Calculated properties

When an N atom (in C6H19BHfN3O2; bonded to 2 C and Hf; one of 3 alike) of the adsorbed product of the step B-O-H* + Hf(NMe2)4 → B-O-Hf(NMe2)3* + HNMe2 (earlier: BCl3 binds at O-H and loses Cl as HCl, then H2O replaces the grafted group's Cl with OH, releasing HCl (twice)) on α-cristobalite SiO2(101) surface with 4.9 single silanol groups per nm² (coverage 0.61 per nm²) is calculated with HSE06 ΔSCF on r2SCAN+rVV10 geometries (remark: not checked against measurements; the product may have lower forms), the N 1s XPS chemical shift vs. N bonded to 2 C and one Hf in gaseous tetrakis(dimethylamido)hafnium is -0.03 eV.
When Mg on Al's site next to a vacancy of O in alpha-Al2O3 [R-3c] (charge 0, spin 1/2, about C1 symmetry, nucleus: Al with 5 O at 1.79 to 1.98 Å, 3.72 Å from the atom with the most spin) is calculated with HSE06 (remark: the isotropic part lacks core polarization), the smallest-magnitude principal value of the ²⁷Al hyperfine tensor is 28.3 MHz, the intermediate-magnitude principal value of the ²⁷Al hyperfine tensor is 28.4 MHz and the principal ²⁷Al hyperfine coupling of largest magnitude is 46.1 MHz.
When the elementary step Al(CH3)2Cl2* + RhCl2* → Al(CH3)Cl2* + Rh(CH3)Cl2* on Al/Rh-terminated RhAl(110) is calculated with r2SCAN+rVV10//rev-vdW-DF2 (remark: this method puts whole depositions too far uphill), the surface reaction energy ΔE, each adsorbate in its own cell is -0.24 eV.
When the complex formed by C incorporated on the N sublattice and a N vacancy in beta-silicon nitride (charge 0, Cs symmetry, local vibrational mode: the only one, mainly a stretch of Si-C) is calculated with r2SCAN, the harmonic frequency is 1217 cm^-1, the harmonic vibrational wavenumber after ¹²C → ¹³C isotopic substitution of the defect's C is 1182 cm^-1 and the harmonic frequency with one ²⁸Si atom 1.68 Å from the defect's C replaced by ³⁰Si is 1210 cm^-1.
When Si–N bond cleavage in Si(NH2)3-N(CH3)SiH3 (a cluster model of SiCN) by HF2⁻ in aqueous solution (3 further explicit waters, etchant at 1 mol/L, associative path) is calculated with ωB97M-V/SMD//B3LYP-D4 (remark: this method missed its lab check; in ωB97M-V/SMD it lies below a neighboring minimum, so is no barrier from that side), the Gibbs energy ΔG of transition state 2 (transfer of hydrogen) relative to the infinitely separated reactants at 25 °C is 39.8 kJ/mol and the free energy of the H-transfer transition state TS3 relative to the isolated reactants at 25 °C is 42.2 kJ/mol.
We ran scalar-relativistic r2SCAN on the isolated neutral Co–Kr diatomic system (lowest electronic state found, spin-unrestricted) and found that its ⟨S²⟩(R = 1.2 Å) is 0.75, its ⟨S²⟩(R = 1.3 Å) is 0.75, its ⟨S²⟩(R = 1.4 Å) is 0.76, its ⟨S²⟩(R = 1.5 Å) is 0.76, its ⟨S²⟩(R = 1.6 Å) is 0.79 and its ⟨S²⟩(R = 1.8 Å) is 1.09.
We ran rev-vdW-DF2 on CF2_ads on cobalt (0001) and found that its d(C_ads–Co_surf), shortest is 1.93 angstrom and its longest F–C bond in the adsorbed species is 1.38 angstrom.
When the isolated neutral K–Rh diatomic system (lowest electronic state found, head-on collision, by centre-of-mass energy) is calculated with scalar-relativistic PBE0 (remark: not checked against measurements), the distance of closest approach at 1 eV is 1.828 angstrom, the distance of closest approach at 3 eV is 1.687 angstrom, the distance of closest approach at 10 eV is 1.496 angstrom, the distance of closest approach at 30 eV is 1.281 angstrom, the distance of closest approach at 100 eV is 1.022 angstrom and the distance of closest approach at 300 eV is 0.803 angstrom.
When Ag3O [P-31m, no. 162] (r2SCAN structure) is calculated with r2SCAN + SOC + Boltzmann transport with a constant mean free path (remark: not checked against measurements; it has a gap, or nearly one, in some functional, so may be no metal), the orbital magnetoresistance with the field perpendicular to the current (three-axis average, field × mean free path = 100 T nm) is 1.2 %, the orbital magnetoresistance with the field perpendicular to the current (three-axis average, field × mean free path = 1000 T nm) is 79 %, the orbital Δρ/ρ (B ∥ I, three-axis average, Bℓ = 100 T nm) is 0.50 % and the orbital Δρ/ρ (B ∥ I, three-axis average, Bℓ = 1000 T nm) is 20 %.
When interstitial F next to interstitial F in InGaZnO4 [P2/m] (Ga and Zn ordered in rows, charge 0, on the O site with 2 Ga at 1.89 to 1.90 Å and 2 Zn at 1.99 to 2.34 Å, atom: O with 1 O at 1.47 Å, 1 Ga at 1.94 Å and 1 Zn at 1.95 Å, part of the defect) is calculated with r2SCAN ΔSCF (remark: such values missed their lab check), the O 1s core-level binding energy shift relative to the average over O sites in the perfect crystal is 1.99 eV, the initial-state O 1s binding-energy shift with respect to the O site average in the pristine crystal is 1.61 eV and the screening contribution to the O 1s binding-energy shift vs. the oxygen site average in the pristine crystal is 0.38 eV.
When the etch step (*Si)GeHF2 + HF(g) + H2O(g) → *SiH + GeHF3(g) + H2O(g) (HF breaking the last Ge-Si back bond, with H2O as the proton's relay) on Si(111) with a monolayer of H (one on each outermost Si atom) (1.15 nm² cell) is calculated with transition-state theory on HSE06-D3(BJ)//r2SCAN+rVV10 with a ωB97M-V cluster correction (remark: r2SCAN+rVV10 missed its lab check on barriers), the log₁₀[k(25 °C)/s⁻¹] for reaction from the adsorbed complex is -22.0, the log₁₀[k(250 °C)/s⁻¹] for reaction from the adsorbed complex is -7.8 and the log₁₀[k(600 °C)/s⁻¹] for reaction from the adsorbed complex is -0.2.
When a full inhibitor layer of butanoic acid (bound by nPrCOOH → C4H7O* + O* + ½ H2) on clean Mo(110) surface (1.54 nm² cell, 3.9 molecules per nm²) is calculated with rev-vdW-DF2//r2SCAN+rVV10 (remark: r2SCAN+rVV10 missed its lab check on layers' densities and losses; the first product reacted further), the mean ΔE_rxn per molecule is -3.33 eV and the reaction energy for re-adsorption of the most weakly bound molecule is -2.58 eV.
When the gas-phase reaction SiF3I → SiF2I + F is calculated with a collision-limit estimate on r2SCAN-D4//PBE0-D3(BJ) (remark: not checked against measurements), the log10 of an upper bound on the high-pressure rate constant in s⁻¹ at 200 °C is -52.1, the log10 of an upper bound on the high-pressure rate constant in s⁻¹ at 300 °C is -39.9 and the log10 of an upper bound on the high-pressure rate constant in s⁻¹ at 400 °C is -31.3.
When a Cl interstitial defect in α-aluminium fluoride [R-3c, no. 167] is calculated with G₀W₀@r2SCAN + r2SCAN relaxation energies (remark: a lower state may be missing; an unsure finite-size correction; the carriers may be the host's own; a charge may not be stable; the host's gap may be too narrow; the guest may have taken a host atom's site; not converged with the cell's size; not checked against measurements), the transition level ε(3+/2+) measured from the VBM is 2.47 eV.
We ran RPBE on rescaled r2SCAN geometries on a free-standing 0.68 nm thick (110) film of iridium [Fm-3m, no. 225] (5 atomic layers, with 9.5 N atoms/nm² adsorbed in an ordered layer on the top face, 300 K, current along [001]) (remark: not checked against measurements; for the clean film: functionals differ widely on its moments) and found that its ballistic conductance ratio G/G_clean (same crystallographic direction) is 0.688.
We ran LDA on rescaled PBEsol geometries on the (553) surface of Cu [Fm-3m] (unreconstructed, vicinal to (111)) (remark: not checked against measurements) and found that its vacuum work function is 4.97 eV. In experiments on Cu (Fm-3m), the work function is 4.5 eV (approximate).
We ran optB88-vdW//rev-vdW-DF2 on the reaction Ni(Me-amd)* → Ni* + Me-amd* on Ni(111) (Me-amd: N,N'-dimethylacetamidinate) (remark: the same calculation in rev-vdW-DF2 missed its lab check) and found that its activation energy from the adsorbed reactant is 0.40 eV.
When adsorbed atomic C on the (0001) surface of ruthenium [P6_3/mmc, no. 194] (unreconstructed, with the A step (close-packed, with a square microfacet), on the vicinal (01-19) surface with terraces 10.5 Å wide on average, between A and B steps in turn, one C per 8.1 Å of step) is calculated with RPBE on rescaled PBEsol geometries (remark: not checked against measurements; the binding is too near zero to tell its sign), the energy gain on moving from the preferred terrace site to the preferred step site (positive if more stable at the step) is 0.03 eV, the step energy change Δβ per unit length (C moved from terrace to step) is -4 meV/Å, the log10 enrichment factor of the preferred step site over the preferred terrace site from dilute-limit Boltzmann statistics at 25 °C is 0.6, the log10 enrichment factor of the preferred step site over the preferred terrace site from dilute-limit Boltzmann statistics at 200 °C is 0.4 and the log10 enrichment factor of the preferred step site over the preferred terrace site from dilute-limit Boltzmann statistics at 400 °C is 0.2.
When perovskite-structured LaLuO3 ((001) film at -2% biaxial strain, space group P21/m) is calculated with PBEsol (remark: not checked against measurements), the deformation energy vs. the unstressed lattice is 50.1 meV per formula unit and the in-plane stress (σxx + σyy)/2 (tensile positive) is -5.7 GPa.
When a free-standing 0.61 nm thick (110) film of nickel monoaluminide [Pm-3m, no. 221] (3 atomic layers, with 8.6 O atoms/nm² adsorbed in an ordered layer on the top face) is calculated with RPBE on rescaled r2SCAN geometries (remark: not checked against measurements), the surface binding energy per adsorbed O atom with respect to ½ O2 (negative if favourable, not ZPE-corrected) is -3.20 eV.
We ran RPBE//rev-vdW-DF2 on the reaction SiFI2* → SiFI* + I* on Si/Ti-terminated C54-TiSi2(131) (axes a < b < c) (remark: not checked against measurements) and found that its surface reaction energy ΔE, each adsorbate in its own cell is -0.80 eV.
We ran r2SCAN on the complex formed by a H interstitial defect and an O interstitial in monoclinic zirconium dioxide [P2_1/c, no. 14] (charge -1, C1 symmetry, local vibrational mode: the highest of 3, mainly a stretch of O-H) (remark: the neighbours' giving way would lower it by roughly 2%) and found that its anharmonic fundamental frequency in the independent-mode approximation is 3449 cm^-1, its anharmonic v = 0 → 2 transition wavenumber is 6680 cm^-1, its anharmonic fundamental wavenumber with deuterium substituted for hydrogen is 2550 cm^-1, its anharmonicity-corrected H/D isotopic wavenumber ratio is 1.352 and its relative anharmonic correction to the harmonic frequency is -5.5 %.
We ran r2SCAN with HSE06 band edges on a Si interstitial defect in zinc-blende aluminum phosphide [F-43m, no. 216] (remark: a lower state may be missing; a charge may not be stable) and found that its ZPL energy for hole capture by the +1 charge state is 1.41 eV, its reorganization energy for hole capture by the q = +1 defect is 0.76 eV, its average vibrational quantum for hole capture by a center of charge +1 is 19 meV, its lower bound on the Huang–Rhys factor S for hole capture in charge state +1 is 39.4, its classical hole capture barrier (q = +1) is 0.14 eV and its emission FWHM at 300 K for hole capture in charge state +1 is 0.48 eV.
We ran transition-state theory on optB88-vdW//r2SCAN+rVV10 on the reaction Si-H* + GeH4 → Si-GeH3* + H2 on Si0.5Ge0.5(100)-(2×1), with one H on each dimer atom (1.22 nm² cell, gas at 10 Pa) (remark: r2SCAN+rVV10 missed its lab check on sticking probabilities; one random arrangement of the alloy; other bonds change too; with estimated vibrations) and found that its log10 of the net rate per site in s⁻¹ at 150 °C, for this reaction in the absence of competing ones is -20.0, its log10 of the net rate per site in s⁻¹ at 250 °C, for this reaction in the absence of competing ones is -15.7, its log10 of the net rate per site in s⁻¹ at 350 °C, for this reaction in the absence of competing ones is -12.8 and its log10 of the net rate per site in s⁻¹ at 450 °C, for this reaction in the absence of competing ones is -10.6.